Calculated properties

At the r2SCAN+rVV10 level, RbLaSe₂ in R-3m shows a max. Brillouin FOM (n⁷p²/ρv) of 338.3 10⁻⁹ m² s/kg, a pressure coefficient of the mean refractive index of 15.88 10⁻³ per GPa, a largest stress-optical coefficient of 15 per TPa and a max. AOFM for longitudinal acoustic waves of 12.34 10⁻¹⁵ s³/kg. According to r2SCAN+rVV10, Sr₂TaN₃ in C2/c has a max. Brillouin FOM (n⁷p²/ρv) of 341.5 10⁻⁹ m² s/kg, a pressure coefficient of the mean refractive index of 5.50 10⁻³ per GPa, a largest stress-optical coefficient of 8 per TPa and a max. AOFM for longitudinal acoustic waves of 3.25 10⁻¹⁵ s³/kg. According to r2SCAN+rVV10, AgCu2TaS4 in P-42m has a max. Brillouin FOM (n⁷p²/ρv) of 1515.4 10⁻⁹ m² s/kg, a pressure coefficient of the mean refractive index of 30.15 10⁻³ per GPa, a largest stress-optical coefficient of 37.4 per TPa and a max. AOFM for longitudinal acoustic waves of 42.69 10⁻¹⁵ s³/kg.